Computed values

formula & space group & theory & result \\
\hline
trigonal La3BiTe2 & P-3m1, No. 164 & DFT-HSE06 & calculated band gap 0.0 eV \\
vacancy-ordered double perovskite Rb2MoBr6 & - & r²SCAN+U+rVV10 & Rb 4p orbital occupancy per atom 6.0; band center ε_4p − E_VBM of occupied Rb states -9.48 eV; Mo 4d orbital occupancy per atom 4.5; band center ε_4d − E_VBM of occupied Mo states -3.06 eV; Br 4p orbital occupancy per atom 5.4; band center ε_4p − E_VBM of occupied Br states -1.68 eV \\
K2CaZn2Se4 & C2/m & r²SCAN+rVV10 & energy above the hull (EAH) 4 meV atom⁻¹; cohesive energy 3.41 eV/atom; density ρ 3.98 g/cm^3 \\
ZrPd7Au4 & P-1 & DFT-r2SCAN & average Bader charge of Zr 1.87 e; average Bader charge of Pd -0.16 e; average Bader charge of Au -0.19 e \\
tetragonal Sc2CoPt & P4/mmm, No. 123 & DFT-r2SCAN & average Bader charge of Sc 1.55 e; average Bader charge of Co -1.36 e; average Bader charge of Pt -1.75 e \\
orthorhombic La3Pd4As4 & Immm, No. 71 & DFT-r2SCAN & ε″ (interband, 3 eV) 12; ε″ (interband, 5 eV) 8.5 \\
triclinic C16H12N2NiO8S4 & P-1, No. 2 & r²SCAN+rVV10 & N 2p orbital occupancy per atom 3.0; band center ε_2p − E_VBM of occupied N states -7.48 eV; H 1s orbital occupancy per atom 0.5; band center ε_1s − E_VBM of occupied H states -7.54 eV; Ni 3d orbital occupancy per atom 8.8; band center ε_3d − E_VBM of occupied Ni states -1.06 eV \\
cubic YbCr2Al20 & Fd-3m, No. 227 & DFT-r2SCAN & Cr–Al nearest-neighbor distance 2.54 Å; nearest-neighbour spacing d(Al–Al) 2.69 Å; Yb–Al nearest-neighbor distance 3.10 Å \\